optB88-vdW//rev-vdW-DF2 run on CH3CH* → CH3* + CH* on Al/Sc-terminated Al3Sc(111) (remark: not checked against measurements) finished: reaction energy with each species adsorbed separately = 0.47 eV
rev-vdW-DF2 on r²SCAN+rVV10 geometries run on amorphous SiC:H with a hydrogen content of 42 at.% (simulation cell Si40C44H60), reaction Si-C + H2O → Si-OH + H-C of one molecule with one Si-C bond, r(Si–C) = 1.92 Å, one bond selected for low ETS, attacked Si CN = 1 (H) + 3 (C), leaving C CN = 4 (Si), θ(Si–C–Si) = 82°/110°/130° to this bond (remark: the same calculation in r2SCAN+rVV10 missed its lab check on reaction energies; the glass is a bond-switching model) finished: ΔEr with respect to the isolated gas molecule and the empty glass host (exothermic if < 0) = -0.87 eV
r²SCAN+rVV10//rev-vdW-DF2 run on elementary step cyclo[CH2CH2CH2CH2CH2CH2CH2CH]* → cyclo[CH2CH2CH2CH2CH2CH2CHCH]* + H* on the Rh(211) surface (remark: not checked against measurements; the slab's lower magnetic state isn't used) finished: reaction energy with each species adsorbed separately = -0.73 eV
r²SCAN+rVV10//rev-vdW-DF2 run on NiSi(010) surface step CH2C(O)CHC(CH2)O(ad) → CH2CCHC(CH2)O(ad) + O(ad) (Ni/Si-terminated, cell edges b < a < c) (remark: not checked against measurements) finished: reaction energy with each species adsorbed separately = -0.78 eV